First-principles data

Task: estimate the HSE06 with r²SCAN's spin-orbit shift result for a phosphorene/BiOBr van der Waals heterostructure.
Answer: calculated band gap E_g of BiOBr 3.083 eV and calculated band gap E_g of phosphorene 1.554 eV

Q: What does HSE06 with r²SCAN's spin-orbit shift give for a HfNI/HfSSe van der Waals heterostructure?
A: The calculated band gap E_g of HfSSe is 1.411 eV and the calculated band gap E_g of HfNI is 1.367 eV.

Task: estimate the HSE06 with r²SCAN's spin-orbit shift result for a MoTe2/PtS2 van der Waals heterostructure.
Answer: calculated band gap E_g of PtS2 2.621 eV and calculated band gap E_g of MoTe2 1.367 eV

Task: estimate the HSE06 with r²SCAN's spin-orbit shift result for a ZrSeS/antimonene van der Waals heterostructure (remark: unreliable, as it has next to no gap).
Answer: calculated band gap E_g of antimonene 1.466 eV and calculated band gap E_g of ZrSeS 1.376 eV

Q: What does HSE06 with r²SCAN's spin-orbit shift give for a ZrSSe/MoSTe van der Waals heterostructure (remark: unreliable, as it has next to no gap)?
A: The calculated band gap E_g of MoSTe is 1.490 eV and the calculated band gap E_g of ZrSSe is 1.376 eV.

Q: What does HSE06 with r²SCAN's spin-orbit shift give for a SnSe2/MoSeTe van der Waals heterostructure (remark: unreliable, as it has next to no gap)?
A: The calculated band gap E_g of MoSeTe is 1.592 eV and the calculated band gap E_g of SnSe2 is 1.452 eV.

Task: estimate the HSE06 with r²SCAN's spin-orbit shift result for a MoTe2/PtO2 van der Waals heterostructure.
Answer: calculated band gap E_g of PtO2 3.429 eV and calculated band gap E_g of MoTe2 1.367 eV

Task: estimate the HSE06 with r²SCAN's spin-orbit shift result for a W0.25Mo0.75Se2/MoTeSe van der Waals heterostructure.
Answer: calculated band gap E_g of MoTeSe 1.592 eV and calculated band gap E_g of W0.25Mo0.75Se2 1.776 eV

Q: What does HSE06 with r²SCAN's spin-orbit shift give for a MoTeS/phosphorene van der Waals heterostructure?
A: The calculated band gap E_g of phosphorene is 1.554 eV and the calculated band gap E_g of MoTeS is 1.490 eV.

Task: estimate the HSE06 with r²SCAN's spin-orbit shift result for a GaSe/HfNBr van der Waals heterostructure.
Answer: calculated band gap E_g of HfNBr 2.972 eV and calculated band gap E_g of GaSe 2.983 eV

Task: estimate the HSE06 with r²SCAN's spin-orbit shift result for an antimonene/In2Se3-tet van der Waals heterostructure.
Answer: calculated band gap E_g of In2Se3-tet 1.504 eV and calculated band gap E_g of antimonene 1.466 eV

Q: What does HSE06 with r²SCAN's spin-orbit shift give for a W0.75Mo0.25S2/WTe2 van der Waals heterostructure?
A: The calculated band gap E_g of WTe2 is 1.139 eV and the calculated band gap E_g of W0.75Mo0.25S2 is 2.048 eV.